Simulation summary

Q: What does r²SCAN on HSE06 geometries give for a substitutional Pt impurity in diamond-cubic Ge (space group Fd-3m) (at the measured lattice, charge -1, spin 1/2, about Cs symmetry) (remark: sensitive to the k-mesh)?
A: The net spin magnetization summed over all Ge sites is 0.76 electrons and the net spin magnetization summed over all Pt sites is 0.24 electrons.